First-principles data

[DD-r²SCAN] monoclinic HfO2 (P21/c), Mo_i, spin-polarized, total moment 1 μB at charge state +1 and 0 μB at charge state 0 (remark: the spin is unsure; such values missed their lab check): vertical emission energy for recombination of a conduction band electron with the defect in charge state +1 = 0.76 eV, vertical optical ionization energy, electron to the conduction band, initial charge state 0 = 2.44 eV